First-principles data

When Zr5ZnAl4 (P4/mmm) is calculated with r2SCAN meta-GGA, the zinc electric field gradient (Vzz) is -3.68 ×10²¹ V/m², the Zn quadrupolar asymmetry parameter ηQ is 0.00, the unsigned quadrupole coupling constant (QCC) of Zn is 10.9 MHz and the highest zero-field quadrupole resonance frequency of the Zn nuclei is 3.26 MHz.
We ran r2SCAN+SOC on HgMg₂Te₃ (Cc) and found that its spin-orbit-induced spin splitting in the valence band is 0.00 meV, its VB spin-splitting coefficient α is 0.10 eV Å, its conduction-electron spin splitting is 0.00 meV and its spin-splitting coefficient α for conduction electrons is 0.10 eV Å.
When GaMnNb₆ (Pm3̄) is calculated with r2SCAN meta-GGA, the net magnetic moment μ is 0.06 Bohr magnetons per atom.
We ran r2SCAN meta-GGA on DyPdSb (P63mc) and found that its average volume per atom is 22.3 Å3/atom.
We ran r2SCAN meta-GGA on Zn₂Pt₉Nb (P4/mmm) and found that its average Bader volume per Nb atom is 11.3 Å³, its average Bader volume per Pt atom is 16.6 Å³ and its average Bader volume per Zn atom is 10.0 Å³.
When Rb₃Ge₂TaO₈ (P3̄m1) is calculated with r2SCAN meta-GGA, the shortest Ge–O distance is 1.69 Å, the shortest Ta–O distance is 1.97 Å and the shortest Rb–O distance is 2.66 Å.
When LaNaSe₂ (R3̄m) is calculated with HSE06 hybrid DFT, the calculated Eg is 2.81 eV.
We ran r2SCAN shifted to the HSE06 gap on CaH₂F₄ (Fddd) and found that its a-axis refractive index at 589 nm is 1.43, its real part of the refractive index for E ∥ b at 589 nm is 1.41 and its c-axis refractive index at 589 nm is 1.37.
When BiRbCl₄ (C2/c) is calculated with r2SCAN+rVV10 shifted to the HSE06 gap, the photon energy hν at the 1 per micron onset of direct absorption is 4.68 eV, the calculated E_onset − Eg is 0.13 eV, the photon energy hν at the 10 per micron onset of direct absorption is 4.78 eV, the α at 589 nm (direct transitions only) is 0.00 per μm and the ideal solar conversion efficiency of a 0.5 micron thick PV cell without phonon-assisted absorption is 0.0 %.
When CuGdCaS₃ (Cmcm) is calculated with r2SCAN meta-GGA, the average volume per atom is 21.0 Å3/atom.
When ZnSb₄N₆H₁₈S₇ (P1̄) is calculated with r2SCAN+rVV10, the effective hole mass for density of states calculations is 6.9 m0, the effective DOS Nv (T = 300 K) is 4.5e+20 cm⁻³ and the energy offset between the first and second valence bands is 0.01 eV.
We ran r2SCAN+SOC on HgTlLiS₂ (C2/m) and found that its spin-orbit-induced spin splitting in the valence band is 0.00 meV, its VB spin-splitting coefficient α is 0.00 eV Å, its conduction-electron spin splitting is 0.00 meV and its spin-splitting coefficient α for conduction electrons is 0.00 eV Å.
When SnIn₂ZnP₄ (I4̄2m) is calculated with r2SCAN meta-GGA, the single-crystal elastic constant C11 is 103 GPa, the single-crystal elastic constant C12 is 53.4 GPa, the single-crystal elastic constant C13 is 54.0 GPa, the single-crystal elastic constant C33 is 106 GPa, the single-crystal elastic constant C44 is 50.7 GPa and the single-crystal elastic constant C66 is 50.2 GPa.
We ran r2SCAN meta-GGA on Ag₃Ca₃AsP₂ (P6̄2m) and found that its spectral reflectance R(λ) at 450 nm is 47 %, its spectral reflectance R(λ) at 550 nm is 38 %, its spectral reflectance R(λ) at 633 nm is 35 % and its spectral reflectance R(λ) at 650 nm is 36 %.
We ran r2SCAN+rVV10 on K₄SiS₄ (P4₂/nmc) and found that its electron band mass is 0.42 m0.
When Rh₂YSr (P4/mmm) is calculated with r2SCAN meta-GGA, the spectral reflectance R(λ) at 450 nm is 43 %, the spectral reflectance R(λ) at 550 nm is 44 %, the spectral reflectance R(λ) at 633 nm is 50 % and the spectral reflectance R(λ) at 650 nm is 52 %.